First-principles data

r2SCAN+rVV10 gives CaNi2Y [R3m] a real part ε1 of the complex permittivity for 633 nm light of -3.8 and an optical dielectric constant (imaginary part, 633 nm) of 12.
HSE06 hybrid DFT gives barite-type barium selenate a theoretical minimum vertical gap between the valence and conduction bands of 6.20 eV and a theoretical fundamental gap including spin–orbit effects of 6.16 eV.
r2SCAN meta-GGA gives Cr3CuPd12 [P4/mmm] a Bader volume averaged over Cr sites of 10.6 Å^3, a Bader volume averaged over Pd sites of 15.9 Å^3 and a Bader volume averaged over Cu sites of 11.3 Å^3.
HSE06 hybrid DFT predicts that P8Sr5 [C2/m] has a theoretical E_gap of 1.87 eV.